Computed values

crystal; space group; theory; reflectance (450 nm) [%]; reflectance (550 nm) [%]; reflectance (633 nm) [%]; reflectance (650 nm) [%]
Sn₄SrBa; F4̄3m, #216; r2SCAN meta-GGA; 52; 66; 73; 74